Simulation summary

Calculations on an O atom (bonded to 1 In and 2 Ga; 3.53 Å from the defect) at an O vacancy (charge 0; the missing O was bonded to 1 In and 2 Ga; nearest metals Ga at 1.6 Å, Ga at 1.8 Å, In at 2.3 Å, Zn at 2.9 Å and Zn at 3.0 Å) in amorphous InGaZnO<sub>4</sub> with r2SCAN (remark: not checked against measurements; a learned potential made the glass; with the core hole its sign may differ) yield an O 1s binding energy shift without final-state effects, relative to the O average in the defect-free film of 0.37 eV and an initial-state chemical shift of the O 1s XPS binding energy from the same atom's defect-free value of -0.05 eV.